DFT results

We ran PBEsol ΔSCF on r2SCAN+rVV10 geometries on a Si atom (bonded to N and 3 C) of intact adsorbed SiMe3(NMe2) on bare MgO(100) surface (coverage 0.71 per nm²) (remark: its lab check passed, but had no case like this) and found that its core-level Si 2p3/2 binding energy (from the vacuum level of the adsorbate-free surface, calibrated to one measured line) is 105.69 eV. When water-induced Si–H scission in the Si model cluster SiH(SiH3)2-H under aqueous conditions (4 further explicit waters, in pure water, associative path) is calculated with DLPNO-CCSD(T)/CBS//B3LYP-D4 plus ωB97M-V/SMD solvation (remark: this method missed its lab check), the Gibbs energy barrier at 25 °C (largest rise from the reactants or any minimum reached first) is 141.4 kJ/mol and the log10 of the Eyring rate per bond in s⁻¹ (25 °C, in pure water) is -12.0. When a 5-layer stack of BN in Ab Ca Bc Cb Ba stacking (sites lettered from the bottom, anions in capitals) is calculated with LDA (remark: not checked against measurements), the mean electrostatic potential at layer 2's atoms minus layer 1's (from the bottom) is -131.3 mV, the mean electrostatic potential at layer 3's atoms minus layer 2's (from the bottom) is -145.4 mV, the mean electrostatic potential at layer 4's atoms minus layer 3's (from the bottom) is 0.1 mV and the mean electrostatic potential at layer 5's atoms minus layer 4's (from the bottom) is 129.0 mV. When the band of the Si-Si stretch of SiH3 bonded to Si (mixed with the motion of the slab's own bonds; one mode per cell) at the reacting site after the step Si2H6(g) → Si2H5* + H* (at the two atoms of one dimer (bare Si and bare Si)) on Si(001)-(2×1) slab with the remaining surface sites passivated by hydrogen (2.4 nm² cell) is calculated with r2SCAN+rVV10 (remark: the product may have lower forms), the mean length of the stretching bonds is 2.338 Å, the Cartesian force constant between the bond's two atoms (along the bond) is 9.6 eV/Å² and the share of the named motion in the band is 46 %. We ran rev-vdW-DF2 on Rh substituting for one Al atom at a depth of 4.7 Å in Al-terminated θ-CuAl2(001) (remark: this method missed its lab check on pure metals) and found that its substitution energy (Rh taken from solid Rh, Al returned to solid Al) is -0.84 eV. We ran r²SCAN on an O atom (bonded to 2 In and 1 Zn; 3.50 Å from the defect) at an O vacancy (charge +2; the missing O was bonded to 1 In, 1 Ga and 1 Zn; nearest metals Zn at 1.7 Å, In at 2.3 Å, Ga at 2.3 Å, Ga at 3.3 Å and Zn at 3.5 Å) in amorphous InGaZnO4 with a low mass density of 4.75 g cm⁻³ (remark: not checked against measurements; a learned potential made the glass; without the cell's charged background, about 0.2 eV higher per unit of positive charge; with the core hole its sign may differ) and found that its initial-state O 1s binding-energy shift (relative to its element's mean in the defect-free film) is -0.07 eV and its initial-state O 1s binding-energy shift (relative to the same atom without the defect) is 0.21 eV. We ran r²SCAN on CoSi (P213) (remark: not checked against measurements) and found that its bulk ballistic conductance per area at 300 K (along [10-1]) is 0.0659 ×10¹⁵ S/m². When a Zn atom (bonded to 4 O; 2.78 Å from the defect) at interstitial H (charge -1; as a hydroxyl; nearest metals In at 2.5 Å, In at 2.6 Å, In at 2.7 Å, Zn at 2.8 Å and In at 2.8 Å) in amorphous In-Ga-Zn oxide (In:Ga:Zn = 3:1:1) is calculated with HSE06 on r2SCAN geometries (remark: such values missed their lab check; a learned potential made the glass; metals trap two of the electrons, and in HSE06 such forms are almost never as stable as charge +1; includes a lasting rearrangement of the glass), the quadrupole coupling C_Q of ⁶⁷Zn is 31.0 MHz. We ran transition-state theory on optB88-vdW//r2SCAN+rVV10 on the reaction CH3S* → CH3* + S* at a full inhibitor layer of methanethiol (bound by MeSH → CH3S* + ½ H2; 6.1 per nm²) on Cu (111), bare (1.48 nm² cell) (remark: r2SCAN+rVV10 missed its lab check on layers' densities and losses; other bonds change too; the products may lie far above their lowest places) and found that its log10 of the reverse rate constant in s⁻¹ (250 °C) is 6.9. When N in place of one Rh atom 3.7 Å below the Rh(100) surface (N relaxes off the site) is calculated with rev-vdW-DF2 (remark: this method missed its lab check on pure metals), the substitution energy (N taken from gaseous NH3 minus 3/2 H2, Rh returned to solid Rh) is 3.60 eV. When antipolar o-Hf0.5Zr0.5O2 (Pbca) with 12.5% of cation sites occupied by Ga and 12.5% by Nb (stress-free, one quasi-random Hf12Zr12Ga4Nb4O64 cell) is calculated with HSE06 on r2SCAN+rVV10 geometries (remark: not checked against measurements), the theoretical band gap (counting any defect levels) is 4.52 eV. When a Zn atom (neighbours O at 1.86, 1.89 and 1.91 Å; nearest metal Zn at 2.89 Å; 1.98 Å from the defect) at an O vacancy (charge +1; the missing O was bonded to 2 Ga and 2 Zn; nearest metals Ga at 1.8 Å, Zn at 2.0 Å, Zn at 2.2 Å, Ga at 2.3 Å and Ga at 3.2 Å) in a-Ga-Zn-O (cation ratio Ga:Zn = 5:1) is calculated with LAK on r2SCAN geometries (remark: not checked against measurements; a learned potential made the glass; the isotropic part lacks core polarization; this form is never the stable one in HSE06), the isotropic ⁶⁷Zn hyperfine coupling is 7.3 MHz, the principal ⁶⁷Zn hyperfine value (smallest in size) is 0.3 MHz, the principal ⁶⁷Zn hyperfine value (middle in size) is 3.7 MHz and the principal ⁶⁷Zn hyperfine value (largest in size) is 17.9 MHz. When an O atom (of a hydroxyl; neighbours Zn at 2.08 Å (which has 4 O), In at 2.18 Å (5 O), In at 2.35 Å (6 O); H at 0.985 Å; 0.99 Å from the defect) at interstitial H (charge +1; as a hydroxyl; nearest metals In at 2.5 Å, In at 2.7 Å, Zn at 2.7 Å, In at 2.9 Å and In at 3.1 Å) in a-InGaZnO (In:Ga:Zn = 10:1:1) is calculated with r²SCAN (remark: not checked against measurements; a learned potential made the glass; without the cell's charged background, about 0.2 eV higher per unit of positive charge; with the core hole its sign may differ), the initial-state O 1s binding-energy shift (relative to its element's mean in the defect-free film) is 1.07 eV and the initial-state O 1s binding-energy shift (relative to the same atom without the defect) is 1.57 eV. When an O atom (neighbours Zn at 1.93 Å (which has 4 O), Zn at 1.95 Å (4 O), Zn at 1.99 Å (4 O), Zn at 2.03 Å (3 O); 2.96 Å from the defect) at an O vacancy (charge 0; the missing O was bonded to 1 In, 1 Ga and 1 Zn; nearest metals In at 1.1 Å, Zn at 1.8 Å, Ga at 2.9 Å, Zn at 3.1 Å and Zn at 3.3 Å) in a-InGaZnO (In:Ga:Zn = 1:1:4) is calculated with r2SCAN with half a core hole (remark: such values missed their lab check; a learned potential made the glass), the shift of the onset of the O K-edge absorption (relative to the same atom without the defect) is -0.38 eV and the shift of the centroid of the O K-edge absorption (relative to the same atom without the defect) is -0.11 eV. We ran GGA-PBEsol on the Al atom at the Σ3 twist boundary on the (110) plane of bcc Mo (one solute atom per 0.84 nm²) (remark: the same calculation in r2SCAN missed its lab check) and found that its segregation energy from a substitutional site in bulk Mo (negative if bound) (most stable site) is 0.05 eV. When SiClN(CH3)2* on Si-terminated Mo5Si3(110) is calculated with rev-vdW-DF2 (remark: this method missed its lab check), the formation energy (against CH4(g), NH3(g), SiH4(g), HCl(g) and H2(g)) is -0.59 eV. When zinc- and zirconium-codoped wurtzite GaN, with 8.33% and 8.33% of cation sites occupied, respectively (stress-free, one quasi-random Ga40Zn4Zr4N48 cell) is calculated with GGA-PBEsol (remark: the same calculation in r2SCAN+rVV10 missed its lab check), the optical permittivity perpendicular to c is 6.28 and the optical permittivity along c is 6.55. When the (111) intrinsic stacking fault in cubic ZnTe (zinc telluride) (F-43m, #216) (under 3% tensile strain along the plane's normal, counting the work against that constant stress, repeated every 51 Å) is calculated with HSE06 on r2SCAN geometries (remark: not checked against measurements; a shift away from the gap comes only from the repetition), the theoretical band gap narrowing is 0.003 eV, the valence band edge relative to the perfect crystal's is 0.008 eV and the conduction band edge relative to the perfect crystal's is 0.005 eV. When the gas-phase dissociative ionization e⁻ + nBu → CH3CH2CH2CH⁺ (rearranged) + H + 2 e⁻ (parent molecule: butyl radical) is calculated with B2GP-PLYP-D3(BJ)//ωB97X-D3(BJ) (remark: not checked against measurements), the thermochemical threshold energy at 0 K is 10.73 eV. We ran r2SCAN+rVV10 on HfCl4 adsorbed on hydroxylated α-Al2O3(1-102), with 4.1 terminal OH and 4.1 bridging OH per nm² (coverage 0.82 per nm², intact) (remark: a bond of the surface opens) and found that its net Bader charge on the adsorbate is -0.27 e and its vacuum level shift on adsorption is 1.17 eV. When antimony replacing silicon in orthorhombic Si2CN4 (silicon carbodiimide nitride) (Aea2, #41) is calculated with r²SCAN, the distance from the Sb atom to its nearest neighbour, N (charge +1) is 1.95 Å, the displacement of the Sb atom from the lattice site (charge +1) is 0.20 Å, the distance from the Sb atom to its nearest neighbour, N (charge 0) is 2.02 Å, the displacement of the Sb atom from the lattice site (charge 0) is 0.52 Å, the distance from the Sb atom to its nearest neighbour, N (charge -1) is 2.09 Å and the displacement of the Sb atom from the lattice site (charge -1) is 0.69 Å. When Se-doped InGaZnO4 (R3m, 6.25% of O sites substituted, 3.1×10²¹ cm⁻³) (crystal with Ga and Zn in separate layers, periodic array of neutral dopants, site beside 1 Ga and 3 Zn, at the undoped r2SCAN lattice, site symmetry 3m, no spin-orbit coupling) is calculated with LAK on r2SCAN geometries (remark: not checked against measurements), the theoretical band gap of the undoped host is 1.981 eV. When *CO2 → *CO + *O on Ru(10-15) predosed with oxygen to 8.9 atoms nm⁻² (1.35 nm² cell) is calculated with rev-vdW-DF2 (remark: the barrier may be too high, as the path starts above the reactants' lowest state; the layer rearranges into a higher form than its reference, and a lower one may exist; the search may have missed a lower arrangement of the layer), the C-O distance in the transition state (breaking bond) is 1.60 Å, the magnitude of the transition state's imaginary frequency (rigid slab) is 323 cm-1, the net Bader charge on the adsorbate in the transition state is -0.80 e and the zero-point correction to the forward barrier is -0.07 eV. We ran r2SCAN with semicore states on a Zn atom (bonded to 4 O at 1.93 to 2.07 Å) in amorphous In-Zn oxide (In:Zn = 1:1) (defect-free, quenched sample 1) (remark: such values missed their lab check; a learned potential made the glass) and found that its quadrupole coupling C_Q of ⁶⁷Zn is 39.9 MHz.